DFT results

In-Ga-Zn oxide (amorphous, 1:3:6 metal atomic ratio), O atom (bonded to 1 Ga and 3 Zn; 2.46 Å from the defect) at an O vacancy with one H 4.0 Å away (charge -1; as H on metal; the missing O was bonded to 2 Ga and 2 Zn; the metals nearest to the vacant site are Ga at 1.3 Å, Zn at 1.8 Å, Zn at 2.0 Å, Zn at 3.1 Å and Ga at 3.6 Å)
functional: r2SCAN
remark: not checked against measurements; a learned potential made the glass; metals trap two of the electrons, and in HSE06 such forms are almost never as stable as charge +1; includes a lasting rearrangement of the glass; without the cell's charged background, about 0.2 eV higher per unit of positive charge; with the core hole its sign may differ
initial-state O 1s binding-energy shift (relative to its element's mean in the defect-free film): -0.20 eV
initial-state O 1s binding-energy shift (relative to the same atom without the defect): -0.37 eV